Simulation summary

A nearest-neighbor S_O–Be_Ga pair in beta-gallium(III) oxide (net charge +1, Ga and O sites with Ga–O bond lengths of 1.84–1.87 Å (×4) and 1.84–1.94 Å (×3) respectively) was studied in r2SCAN (remark: such values missed their lab check, which had only other elements), where its initial-state shift in Ga 2p core-electron binding energy (ΔCEBE) from its perfect-crystal value, for a single atom 2.9 Å from the defect center equals 0.23 eV, its initial-state Ga 2p ΔBE referenced to the defect-free host (1 atom, distance to defect center 3.0 Å, algebraic minimum over 2 nonequivalent sites at that distance) equals 0.53 eV, its Ga 2p BE shift vs. defect-free bulk in the initial-state approximation (single atom 3.0 Å from the defect centre, higher-valued of 2 environments at this distance) equals 0.69 eV, its initial-state shift in Ga 2p core-electron binding energy (ΔCEBE) from its perfect-crystal value, for a single atom 3.1 Å from the defect center equals 0.18 eV, its initial-state shift in Ga 2p core-electron binding energy (ΔCEBE) from its perfect-crystal value, for a single atom 3.2 Å from the defect center equals 0.72 eV and its initial-state shift in Ga 2p core-electron binding energy (ΔCEBE) from its perfect-crystal value, for a single atom 3.9 Å from the defect center equals 0.75 eV.